formula	theory	remark	thermochemical threshold energy at 0 K [eV]
gas-phase dissociative electron attachment e⁻ + SiMe2F → SiMe2⁻ + F	B2GP-PLYP-D3(BJ)//ωB97X-D3(BJ)	not checked against measurements	5.14